First-principles data

r²SCAN run on niobium silicide NbSi [#65] finished: average volume per atom = 15.7 Å3/atom
GGA-PBEsol run on shandite-type Rh3Pb2S2, -1% biaxial strain in the (0001) plane finished: average volume per atom = 18.3 Å3/atom
r²SCAN run on iron chromium oxide Fe2CrO4 [#74] finished: average volume per atom = 10.4 Å3/atom
r²SCAN run on ordered Sn0.375Ge0.375Si0.25 [#156] finished: average volume per atom = 26.5 Å3/atom